BaSrPt₂Al₃ (Cm) was studied in GGA-PBEsol, where its density of states within about 0.2 eV of the Fermi level equals 0.475 states/eV per atom.
Cs2NaTiCl6 (Fm-3m) was studied in SOGGA11 (remark: doubtful: the average over energy may be far from the value at the Fermi level itself, and can even change the other way), where its density of states within about 0.2 eV of the Fermi level equals 0.828 states/eV per atom.
La2Ni3MnPb4 (P-4m2) was studied in r2SCAN meta-GGA (remark: not the ground state), where its density of states within about 0.2 eV of the Fermi level equals 0.597 states/eV per atom and its largest spin moment on one atom equals 4.180 μB.
Within DFT-LDA, HfZrSbP (P-6m2) is found to have a density of states within about 0.2 eV of the Fermi level of 0.217 states/eV per atom.
Within r2SCAN+rVV10, HfZrSnTe₆ (P3m1) (ε_biax = +1.6% in the (11-20) plane, all other strains zero) is found to have a density of states within about 0.2 eV of the Fermi level of 0.196 states/eV per atom, an energy relative to the unstrained cell of 2.835 meV/atom and a mean in-plane stress, positive in tension of 0.913 GPa.
Within HSEsol, HfNi₂Ru₄Zn (Amm2) (under biaxial strain of -1.5% in the (001) plane) is found to have a density of states within about 0.2 eV of the Fermi level of 0.625 states/eV per atom, an energy relative to the unstrained cell of 6.168 meV/atom and a mean in-plane stress, positive in tension of -5.251 GPa.
Within WC, Ag₃Cu₄ (I4/mmm) (under biaxial strain of -3% in the (001) plane) is found to have a density of states within about 0.2 eV of the Fermi level of 0.299 states/eV per atom.
Within MGGAC, Cu2Al3 (P-3m1) (+2.4% uniaxial strain along [1-100]) is found to have a density of states within about 0.2 eV of the Fermi level of 0.219 states/eV per atom.
Within optB88-vdW, AgInS₂ (R-3m) (P = 16 GPa) is found to have a density of states within about 0.2 eV of the Fermi level of 0.138 states/eV per atom.
Within GGA-PBEsol, ZrIr₂Co (P4/mmm) (under biaxial strain of -3.6% in the (100) plane) (remark: doubtful: the average over energy may be far from the value at the Fermi level itself, and can even change the other way) is found to have a density of states within about 0.2 eV of the Fermi level of 0.851 states/eV per atom.
PdCo₂Pt₅Ni₂ (P2/m) ([100] axis strained uniaxially by -1%) was studied in HSE06 hybrid DFT, where its density of states within about 0.2 eV of the Fermi level equals 0.277 states/eV per atom, its spin polarisation near the Fermi level equals -3.44 %, its largest spin moment on one atom equals 2.461 μB, its energy relative to the unstrained cell equals 1.059 meV/atom and its uniaxial stress, positive in tension equals -1.875 GPa.
Within HSE06 hybrid DFT, CaHf₂Pt₃ (P4/mmm) is found to have a density of states within about 0.2 eV of the Fermi level of 0.398 states/eV per atom.
Au₈Ag (I4/mmm) ([110] axis strained uniaxially by +1%) was studied in SCAN+rVV10 (remark: doubtful), where its density of states within about 0.2 eV of the Fermi level equals 0.247 states/eV per atom.
Within GGA-PBEsol, Ru2CuAl4 (I4/mmm) is found to have a density of states within about 0.2 eV of the Fermi level of 0.445 states/eV per atom.
Within AM05, YSe (Fm-3m) (at the lattice parameters of YS) is found to have a density of states within about 0.2 eV of the Fermi level of 0.433 states/eV per atom and a mean Fermi velocity of 9.409 10⁵ m/s.
Ca₂N₂S (C2/c) (P = 2 GPa) was studied in r2SCAN meta-GGA, where its density of states within about 0.2 eV of the Fermi level equals 0.476 states/eV per atom.
Within GGA-PBEsol, WCo₂Pt (P4/mmm) (remark: doubtful: the average over energy may be far from the value at the Fermi level itself, and can even change the other way) is found to have a density of states within about 0.2 eV of the Fermi level of 0.860 states/eV per atom.
Within vdW-DF, Rh₃Ni₂Cu (P3m1) is found to have a density of states within about 0.2 eV of the Fermi level of 1.477 states/eV per atom, a spin polarisation near the Fermi level of -17.44 % and a largest spin moment on one atom of 0.728 μB.
Within GGA-PBEsol, ordered Y₂Se₀.₅Te₂.₅ (C2/m) (ε_biax = +2.4% in the (010) plane, all other strains zero) is found to have a density of states within about 0.2 eV of the Fermi level of 0.163 states/eV per atom, an energy relative to the unstrained cell of 8.442 meV/atom and a mean in-plane stress, positive in tension of 1.694 GPa.
Zr₃Ta₃In₂ (I4mm) (at the lattice parameters of Ta₃Nb₃In₂) was studied in r2SCAN meta-GGA, where its density of states within about 0.2 eV of the Fermi level equals 0.697 states/eV per atom, its shear modulus (Hill average) equals 68.48 GPa, its Young's modulus (Hill average) equals 182.3 GPa, its elastic constant C11 equals 307.4 GPa, its elastic constant C12 equals 104.0 GPa and its elastic constant C13 equals 145.2 GPa.
CoNi₆Ga (P4/mmm) was studied in mBEEF, where its density of states within about 0.2 eV of the Fermi level equals 0.594 states/eV per atom, its spin polarisation near the Fermi level equals -57.89 % and its largest spin moment on one atom equals 2.051 μB.
Within GGA-PBEsol, Tl2LiTiCl6 (P-3m1) is found to have a density of states within about 0.2 eV of the Fermi level of 0.603 states/eV per atom, a spin polarisation near the Fermi level of 100 % and a largest spin moment on one atom of 0.809 μB.
Co₂Ni₂GeSi (P4mm) was studied in r2SCAN meta-GGA, where its density of states within about 0.2 eV of the Fermi level equals 0.650 states/eV per atom, its spin polarisation near the Fermi level equals -76.98 % and its largest spin moment on one atom equals 1.166 μB.
Within r2SCAN meta-GGA, Rh₈Au (I4/mmm) (under biaxial strain of -2% in the (001) plane) is found to have a density of states within about 0.2 eV of the Fermi level of 1.503 states/eV per atom and a mean in-plane stress, positive in tension of -8.781 GPa.
tetra-auricupride (AuCu) ([110] axis strained uniaxially by +1.6%) was studied in HSEsol, where its density of states within about 0.2 eV of the Fermi level equals 0.247 states/eV per atom.
Hf₂TaS₂Se₄ (P3m1) was studied in DFT-LDA, where its density of states within about 0.2 eV of the Fermi level equals 0.330 states/eV per atom.
Within GGA-PBEsol, ZrTa₃C₄ (C2/m) (+1.6% strain along [100], no Poisson relaxation) is found to have a density of states within about 0.2 eV of the Fermi level of 0.298 states/eV per atom, an energy relative to the unstrained cell of 4.853 meV/atom and a uniaxial stress, positive in tension of 8.653 GPa.
Within r2SCAN meta-GGA, Mg₂Ni₃As (R-3m) is found to have a density of states within about 0.2 eV of the Fermi level of 0.506 states/eV per atom.
Within r2SCAN+rVV10, AgSb2PSe2 (I-4m2) is found to have a density of states within about 0.2 eV of the Fermi level of 0.377 states/eV per atom.
V₃CrC₄ (P4/mmm) was studied in HSEsol, where its density of states within about 0.2 eV of the Fermi level equals 0.434 states/eV per atom, its shear modulus (Hill average) equals 251.9 GPa, its Young's modulus (Hill average) equals 615.7 GPa, its elastic constant C11 equals 707.8 GPa, its elastic constant C12 equals 230.1 GPa and its elastic constant C13 equals 166.8 GPa.
Within HSE06 hybrid DFT, MoAu₅ (Cmmm) (remark: not the ground state) is found to have a density of states within about 0.2 eV of the Fermi level of 0.326 states/eV per atom, a spin polarisation near the Fermi level of -14.35 % and a largest spin moment on one atom of 3.005 μB.
CuBi₂O₆ (C2) was studied in GGA-PBEsol, where its density of states within about 0.2 eV of the Fermi level equals 0.313 states/eV per atom, its spin polarisation near the Fermi level equals 39.20 % and its largest spin moment on one atom equals 0.447 μB.